| Compound | Symmetry | Case | Method | Result |
|---|---|---|---|---|
| ordered Sn$_{0.5}$Ge$_{0.5}$ | P6$_3$mc, No. 186 | -1% uniaxial strain parallel to [0001] | GFN1-xTB (tight binding) | elastic strain energy 0.771 meV/atom; uniaxial tensile stress (negative in compression) -0.920 GPa |
| CdO | Fm-3m | -1.6% uniaxial strain along [001] | DFT (r2SCAN) | elastic strain energy 1.589 meV/atom; uniaxial tensile stress (negative in compression) -2.490 GPa; average DOS within approximately ±0.2 eV of the Fermi level 0.042 states/eV per atom |
| Cu$_2$HgGeSe$_2$Te$_2$ | Fmm2, No. 42 | (010) in-plane biaxial strain of +0.8% | PET-OMAD-S (machine-learned potential) | elastic strain energy 0.990 meV/atom; mean in-plane stress σ$_∥$ (positive = tensile) 0.763 GPa |
| MgAg$_2$SnTe$_4$ | I$\bar{4}$, No. 82 | -1.2% uniaxial strain parallel to [100] | DFT (r2SCAN) | elastic strain energy 0.334 meV/atom; uniaxial tensile stress (negative in compression) -0.261 GPa |
| Rb$_2$TlI$_3$ | Immm, No. 71 | (001) in-plane biaxial strain of +1.5% | DFT-PBEsol | elastic strain energy 1.307 meV/atom; mean in-plane stress σ$_∥$ (positive = tensile) 0.304 GPa |
| stannite-type Cu$_2$ZnGeTe$_4$ | - | +0.75% uniaxial strain parallel to [100] | DFT (r2SCAN) | elastic strain energy 0.224 meV/atom; uniaxial tensile stress (negative in compression) 0.346 GPa |
| ZnTe | F-43m | +0.75% shear strain between [110] and [001] | DFT (r2SCAN) | elastic strain energy 0.180 meV/atom; shear stress τ 0.252 GPa |
| KIF$_2$ | P6$_3$/mmc, No. 194 | (10$\bar{1}$0) in-plane biaxial strain of +3% | DFT-PBEsol | elastic strain energy 3.361 meV/atom; mean in-plane stress σ$_∥$ (positive = tensile) 0.827 GPa |
| ordered In$_{0.25}$Ga$_{0.75}$N | Amm2, No. 38 | (001)-plane biaxial strain: +2%, cell clamped out of plane | DFT-PBEsol | elastic strain energy 9.943 meV/atom; mean in-plane stress σ$_∥$ (positive = tensile) 6.860 GPa |
| AlBAs$_2$ | P$\bar{4}$m2, No. 115 | (001) in-plane biaxial strain of +1% | DFT (r2SCAN) | elastic strain energy 1.999 meV/atom; mean in-plane stress σ$_∥$ (positive = tensile) 1.755 GPa |
| anatase-type TaNO | - | (001) in-plane biaxial strain of -0.75% | DFT (r2SCAN) | elastic strain energy 1.727 meV/atom; mean in-plane stress σ$_∥$ (positive = tensile) -2.806 GPa |
| LaY3Pd4O10 | Pm | +2.4% biaxial strain in the (001) plane | PET-MAD-S 1.6 (machine-learned potential) | elastic strain energy 9.729 meV/atom; mean in-plane stress σ$_∥$ (positive = tensile) 4.721 GPa |